Calculated properties

We ran B2GP-PLYP-D3(BJ)//ωB97X-D3(BJ) on the gas-phase dissociative electron attachment e⁻ + ZrCl3(acac) → ZrCl2(acac) + Cl⁻ (acac: acetylacetonato) (remark: not checked against measurements) and found that its 0 K thermochemical threshold energy is 0.79 eV.

We ran PBE0-D4//rev-vdW-DF2 on the sublimation 1/2 In2(C6H9F3NO)2(Me)4(s) → InC8F3H15NO(g) (C6H9F3NO has SMILES CC(C)(C)N=C([O-])C(F)(F)F) (molecular crystal, space group P21/c, 2 formula units per primitive cell, hypothetical packing copied from the Al analogue, an ordered model of a disordered crystal) (remark: the same calculation in rev-vdW-DF2 missed its lab check on differences between like compounds) and found that its sublimation energy excluding zero-point and thermal contributions is 98.6 kJ mol⁻¹ and its ΔH_sub(298 K) estimated as ΔE_static − 2RT is 93.6 kJ mol⁻¹.

When the etch step *MoO2F + *F → MoO2F2(g) (the Mo is an adatom, and takes F from the terrace) on Mo(110) with 3.6×10¹⁴ F/cm² on its terrace (1.12 nm² cell) is calculated with rev-vdW-DF2//r²SCAN+rVV10 (remark: not checked against measurements), the ETS − EIS is 0.64 eV, the reverse barrier from the adsorbed products is 0.40 eV and the overall energy barrier, desorption included (largest energy rise from any state to any later state) is 4.06 eV.

When L12 Ni3Ge (r2SCAN structure) is calculated with HSE06 + Boltzmann transport with a constant relaxation time (remark: the same calculation in r2SCAN missed its lab check on Hall coefficients for a constant mean free path; the mean Hall coefficient's sign depends on the scattering that is assumed), the ordinary Hall coefficient R0 in the weak-field limit at 295 K (negative for electron-like carriers) is -18.1 ×10⁻¹⁰ m³/C.

We ran rev-vdW-DF2 on EtCpH on Ir(111) (EtCpH: 1-ethylcyclopentadiene) and found that its smallest bond length between C of the adsorbate and Ir of the surface is 2.13 Å and its longest intra-adsorbate C-C bond length is 1.54 Å.

When the reaction AcOH → OAc* + H* (by O-H scission; AcOH = acetic acid) on amorphous MoO3 with 4.1 OH per nm² (a model of molybdenum's native oxide) (1.46 nm² cell, gas at 10 Pa) is calculated with transition-state theory on ωB97M-V//r²SCAN+rVV10 (remark: r2SCAN+rVV10 missed its lab check on sticking probabilities; a lower path may exist; one patch of a glass that a learned potential made; with estimated vibrations), the base-10 logarithm of the unimolecular rate constant from the adsorbed state in s⁻¹ at 250 °C is 6.8.

We ran PBEsol ΔSCF on r²SCAN+rVV10 geometries on a Zr atom (in C9H17N2Zr; bonded to 2 N and 5 C, and to O of the surface) of reacted ZrCp(NMe2)3 (split into C9H17N2Zr (on O) and C2H6N (on Si)) on dehydrated amorphous SiO2 with strained, exposed Si sites and 1.4 free OH/nm² (coverage 0.69 per nm²) (remark: its lab check passed, but had no case like this; one small patch, and a learned potential made the glass; the surface is metastable, as it has a lower form; its calibration, in a metal, may not carry over; other products may be lower; less sure for a transition metal in a compound) and found that its Zr 3d5/2 XPS peak position on a binding-energy scale zeroed at the adsorbate-free surface's vacuum level and calibrated with one measured line is 185.76 eV.

We ran PBE0-D3(BJ) on the gas-phase reaction TiCl3(OSiH3) → TiCl2(OSiH3) + Cl and found that its bond dissociation enthalpy at 298 K is 382.0 kJ mol⁻¹ and its molar reaction entropy Δ_rS_m at 298 K and 1 bar is 158 J/(mol K).

We ran r2SCAN meta-GGA on an O vacancy near the interface of amorphous HfO2 on amorphous Al2O3 (1.9 Å into the amorphous Al2O3 from interface 2, at a site bonded to 3 Al + 1 Hf) (remark: one site in one model; a metastable level in HSE06; not converged with the cell's size; the same calculation in HSE06 missed its lab check) and found that its ε(+1/0) − E_VBM, a-HfO2 is 2.37 eV.

When an O atom (in C5HF6O2; bonded to C, and to Hf of the surface; one of 2 alike) of reacted hexafluoroacetylacetone (enol) (split into C5HF6O2 (on Hf) and H (on O)) on hydroxylated monoclinic HfO2(-111) surface (2.3 terminal OH/nm², 2.3 bridging OH/nm²) (coverage 0.76 per nm²) is calculated with HSE06 ΔSCF on r²SCAN+rVV10 geometries (remark: not checked against measurements; other products may be lower), the core-level O 1s binding-energy shift (relative to O bonded to C in gaseous Hhfac) is -1.74 eV.

We ran HSE06-D3(BJ)//r²SCAN+rVV10 on the reaction B2H6(g) → BH3* + BH3(g) (dissociative adsorption; one BH3 stays on the Si rest atom) at an adatom and the nearest rest atom (bare Si and bare Si) on bare Si(111)-(2×2) surface with adatoms (1.54 nm² cell) (remark: not checked against measurements) and found that its binding energy before reaction (negative if bound) is -0.37 eV and its net reaction energy including product desorption, from separated reactants to separated products is 0.57 eV.

When an excess carbon atom in a-WSi2 (in one cell, at the highest saddle of the easiest endless path, with nearby atoms Si 1.84, Si 1.85, Si 1.89, Si 2.33, W 2.58 Å away, without zero-point energy) is calculated with RPBE on rescaled r²SCAN geometries (remark: not checked against measurements; for H in metallic glasses such barriers are mostly above the measured ones; a learned potential made the glass), the activation energy of permeation (per atom, from diamond) is 2.18 eV and the activation energy for diffusion Qd is 1.90 eV.

We ran ωB97M-V/C-PCM//B3LYP-D4 on the wet-etch step in which acid hydrolysis with H3O⁺(aq) breaks the B-O bond of B(OH)2-OSi(OH)3 (model cluster for borosilicate glass) (1 further explicit water, etchant at 1 mol/L, associative path) (remark: this method missed its lab check; with so few waters the separated reactants lie too high, so the etchant seems too reactive) and found that its largest free energy barrier at 25 °C measured from the reactants or any preceding minimum is 69.2 kJ mol⁻¹ and its decadic logarithm of the Eyring–Polanyi rate per bond in s⁻¹ at 25 °C with etchant at 1 mol dm⁻³ is 0.7.

When single Ni atom on freestanding 1T-TiS2 monolayer with two S vacancies at nearest sites on opposite faces (where it lands) is calculated with r²SCAN+rVV10, the QB(Ni) is 0.31 e, the Hirshfeld spin moment of Ni is 0.03 μ_B, the total spin magnetic moment is 4 μ_B, the shortest nickel–sulfur distance is 2.07 Å and the shortest nickel–titanium distance is 2.56 Å.

We ran dielectric-dependent range-separated hybrid r²SCAN on Nb on Mo's site beside N on S's site in free-standing monolayer 2H-MoS2 (remark: depends on the cell's size; such values missed their lab check) and found that its (0/+) thermodynamic transition level above the valence band edge is 0.10 eV, its donor ionization energy (0/+) is 2.65 eV and its absolute (+1/0) transition level (vacuum level = 0) is -6.56 eV.

We ran HSE06-D3(BJ)//r²SCAN+rVV10 on the reaction O-H* + O-Hf(NMe2)3* → (O)2Hf(NMe2)2* + HNMe2 (later ligand exchange; following O-H* + Hf(NMe2)4 → O-Hf(NMe2)3* + HNMe2; the grafted Hf is bonded to one O and one OH of the surface) on a-InGaZnO4 with 6.9 OH/nm² (1.16 nm² cell) (remark: not checked against measurements; may be largely strain; one patch of a glass that a learned potential made; other bonds change too) and found that its ΔE to the non-interacting products (reaction energy) is 0.14 eV, its reaction energy ΔE before by-product desorption, products adsorbed is -0.80 eV and its desorption energy E_des (gaseous product) is 0.94 eV.

When D8m pentamolybdenum trisilicide is calculated with r²SCAN + spin-orbit coupling + Boltzmann transport (remark: the same calculation in r2SCAN missed its lab check; the mean free path is too short for Boltzmann transport to be reliable), the a-axis phonon-limited resistivity at 295 K is 41.2 μΩ-cm, the electron-phonon resistivity at 295 K along [001] is 49.8 μΩ-cm and the orientationally averaged phonon-limited resistivity at 295 K is 43.8 μΩ-cm.

When the gas-phase reaction Zn(iBu)Cl → ZnHCl + Me2C=CH2 is calculated with ωB97M-V//PBE0-D3(BJ) (remark: not checked against measurements), the molar enthalpy of reaction, Δ_rH_m, at 298 K is 91.3 kJ mol⁻¹, the reaction Gibbs free energy at 298 K and 1 bar is 46 kJ mol⁻¹, the reaction Gibbs free energy at 500 K and 1 bar is 13 kJ mol⁻¹ and the reaction Gibbs free energy at 700 K and 1 bar is -20 kJ mol⁻¹.

We ran CCSD(T)//ωB97X-D3(BJ) on the gas-phase dissociation W(OMe)2 → W(OMe) + OCH3 (remark: not checked against measurements; a ground state's spin is unsure) and found that its bond strength (BDE, 0 K) is 5.19 eV.

We ran r²SCAN+rVV10 on rev-vdW-DF2 geometries on an ordered monolayer of the alkyne C6H10 (R-C≡CH → RCC* + ½ H2, R = butyl) on pristine Co(0001) (4.76 molecules per nm², 1 per cell) (remark: this kind of calculation missed its lab check; such changes were mostly too negative) and found that its work function shift ΔΦ on coating is -1.46 eV.

When an O atom (bonded to 4 In; 3.24 Å from the defect) at an O vacancy holding one H (charge -1; as H on metal; the missing O was bonded to 3 In; nearest metals In at 1.6 Å, In at 2.1 Å, Ga at 3.1 Å, In at 3.5 Å and In at 3.6 Å) in amorphous In-Ga oxide (In:Ga = 1:1) is calculated with r2SCAN meta-GGA (remark: not checked against measurements; a learned potential made the glass; it may ionize in a larger cell; metals trap two of the electrons, and in HSE06 such forms are almost never as stable as charge +1; without the cell's charged background, about 0.2 eV higher per unit of positive charge; with the core hole its sign may differ), the O 1s binding energy shift in the initial-state approximation, relative to the O mean in the pristine film is -0.24 eV and the initial-state O 1s core-level binding energy shift relative to the same atom in the defect-free structure is -0.30 eV.

When the reaction AlBr* → Al* + Br* on W(110) is calculated with rev-vdW-DF2 (remark: this method missed its lab check; an earlier saddle may be higher), the forward barrier Ea,fwd, referenced to the adsorbed reactant is 0.20 eV and the energy of the activated complex relative to the reactant in the gas phase is -2.65 eV.

When the gas-phase dissociative ionization e⁻ + InH2(SMe) → InH2 + SMe⁺ + 2 e⁻ is calculated with CCSD(T)//ωB97X-D3(BJ) (remark: not checked against measurements), the 0 K thermochemical threshold energy is 12.35 eV.

We ran r²SCAN+rVV10 on P21/c monoclinic ZrO2 with cation-site Gd (6.25%) and anion-site F (3.12%) (stress-free, one quasi-random Zr30Gd2O62F2 cell) (remark: not checked against measurements) and found that its total energy difference with respect to the polar Pca2_1 polymorph is -23.0 meV per formula unit.